At the r²SCAN level, the Re_W–N_Se pair in 2H-WSe2 (2H polytype, at the measured lattice, charge 0, Cs symmetry, local vibrational mode: the 4th highest of 4, mostly of atoms other than the defect's N, in a phonon gap) (remark: its lab check passed, but had no case like this) shows a harmonic wavenumber of 167 cm-1. At the HSE06 on r²SCAN+rVV10 geometries level, strontium and tantalum co-doped o-HfO2 (Pbcn), dopant contents 6.25% Sr and 12.5% Ta of cation sites (no applied stress, one SQS realization with cell contents Hf26Ta4Sr2O64) (remark: not checked against measurements) shows a theoretical band gap (counting any defect levels) of 5.30 eV. According to DFT-LDA, Hf0.25Zr0.75O2:Ba (3.12 cat%) in the monoclinic P21/c phase with compensating V_O on 1.56% of sites (no applied stress, one SQS realization with cell contents Zr24Hf7BaO63) has a mean static permittivity (at fixed strain) of 19.3, a lowest principal static permittivity (at fixed strain) of 15.9, a middle principal static permittivity (at fixed strain) of 20.4 and a highest principal static permittivity (at fixed strain) of 21.6. According to r²SCAN, a Ga atom (bonded to 4 O at 1.79 to 1.93 Å) in amorphous Ga-Zn oxide (Ga:Zn = 1:5) (defect-free, quenched sample 7) (remark: such values missed their lab check; a learned potential made the glass) has a quadrupole coupling C_Q of ⁷¹Ga of -22.7 MHz and a field-gradient asymmetry η of 0.66. According to RPBE ΔSCF on r²SCAN+rVV10 geometries, a C atom (in C2H6In; bonded to 3 H and In; one of 2 alike) of the adsorbed product of the step InMe3 → InMe2* + Me* on bare (0001)-oriented cobalt surface (coverage = 1.19/nm2) (remark: not checked against measurements; the product may have lower forms) has a core-level C 1s binding-energy shift (relative to C bonded to 3 H and In in gaseous InMe3, after adding the adsorbate-free surface's work function) of -1.51 eV. At the HSE06-D3(BJ)//r²SCAN+rVV10 with a ωB97M-V cluster correction level, the reaction SiHCl3(g) → SiCl3* + H* (dissociative adsorption; SiCl3 goes to the Sn atom and H to the Ge atom) at the two atoms of one dimer (bare Ge and bare Sn) on otherwise H-covered Ge(001)-2×1 (2.56 nm² cell) (remark: r2SCAN+rVV10 missed its lab check on barriers) shows an activation barrier (from the adsorbed state) of 1.11 eV, a transition-state energy (relative to the separated reactants) of 0.51 eV, a reverse barrier of 2.23 eV and an overall barrier (largest rise from any state to a later one) of 1.11 eV. According to HSE06 on r²SCAN geometries, cubic diamond (Fd-3m) with 3.12% substitution of C by Sb (dopant density 5.5×10²¹ cm⁻³) (without spin-orbit coupling, periodic arrangement of neutral dopant atoms, undoped bulk r2SCAN cell dimensions) (remark: this method missed its lab check) has a theoretical change in the band gap (undoped host with as many electrons in jellium) of -0.117 eV, an optical effective mass (undoped host with as many electrons in jellium) of 0.455 m_e and a unscreened plasma energy (undoped host with as many electrons in jellium) of 4.10 eV. At the PBEsol + Kubo-Greenwood level, a random distribution of Ti on the Rh sublattice of Rh [Fm-3m] (defect-to-lattice-site ratio 12.0:100, frozen ions, orientationally averaged) shows a residual resistivity of 34.9 μΩ cm and a residual resistivity per defect concentration of 2.9 μΩ cm per % of sites. According to rev-vdW-DF2, TiF4* + SiH3* → TiF3* + SiH3F* on Ti5Si3(0001) (Si/Ti termination) (remark: this method missed its lab check; the program warned about an electronic state; only an estimate, as no saddle converged) has an activation barrier from the separately adsorbed reactants of 0.82 eV. According to B3LYP-D4/C-PCM, wet-chemical oxidation of the Si-C bond of Si(OSiH3)2(OH)-CH3 (low-k organosilicate cluster model) by aqueous HO2⁻ (extra explicit H2O: 3, etchant: 1 mol/L, reaction type: multistep oxidation) (remark: this method missed its lab check) has a Gibbs energy rise at 25 °C (between the two points that set ωB97M-V's barrier) of 120.6 kJ/mol. At the r²SCAN on rescaled PBEsol geometries level, a free-standing 1.1 nm thick (110) film of Ni [Fm-3m] (9 atomic layers) (remark: not checked against measurements) shows an excess energy over the bulk crystal (0 K) of 0.297 eV/atom and an excess energy per nominal surface area (0 K) of 2.50 J/m². According to binary-encounter-Bethe (BEB) theory on G0W0 levels//ωB97X-D3(BJ), gaseous RhF(OH) (name: fluoro(hydroxo)rhodium) (remark: not checked against measurements) has a total electron-impact ionization cross section at 12 eV of 0.272 Å², a total electron-impact ionization cross section at 15 eV of 1.19 Å², a total electron-impact ionization cross section at 20 eV of 3.05 Å², a total electron-impact ionization cross section at 30 eV of 5.67 Å², a total electron-impact ionization cross section at 50 eV of 8.06 Å² and a total electron-impact ionization cross section at 70 eV of 8.87 Å². At the optB86b-vdW on r²SCAN geometries level, Ni migration by the vacancy mechanism in MoC [P-6m2] (on C's site, paired with a vacancy of C, rich limits set by the pure elements or spontaneous vacancies, ignoring other compounds) (remark: the same calculation in r2SCAN missed its lab check; diffusion in real samples may be far faster) shows an activation energy of diffusion with equilibrium vacancies (Mo-rich) of 3.26 eV and an activation energy of diffusion with equilibrium vacancies (C-rich) of 3.71 eV. According to HSE06-D3(BJ)//r²SCAN+rVV10, the reaction Al(CH3)3(g) → Al(CH3)2* + CH3* (dissociative adsorption; Al(CH3)2 goes to the As atom and CH3 to the Ga atom) at two bonded surface atoms (bare Ga and bare As) on GaAs (111)A (clean, 2x2 reconstruction) (slab model with a 1.66 nm² lateral cell) (remark: r2SCAN+rVV10 missed its lab check on barriers) has an activation barrier (from the adsorbed state) of 0.12 eV, a transition-state energy (relative to the separated reactants) of -0.92 eV, a reverse barrier of 0.64 eV and an overall barrier (largest rise from any state to a later one) of 0.12 eV. At the GGA-PBEsol level, the band of the Hf-O stretch of OH bonded to two Hf (one mode per cell) at the reacting site after the step O-MoF5* + H2O → O-MoF4(OH)* + HF (earlier: MoF6 binds at O-H and loses F as HF) on hydroxylated monoclinic HfO2(-111), with 2.3 terminal OH and 2.3 bridging OH per nm² (1.3 nm² cell) (remark: not checked against measurements; other bonds also changed, which the equation doesn't show; the product may have lower forms; less sure, as it couples to atoms that were held) shows an infrared intensity (per cell, field normal to the surface) of 0.6 km/mol. At the r²SCAN-D4//ωB97X-D3(BJ) level, the gas-phase dissociative electron attachment e⁻ + NbPhF4 → NbPhF3 + F⁻ (remark: not checked against measurements) shows a thermochemical threshold energy at 0 K of 2.27 eV.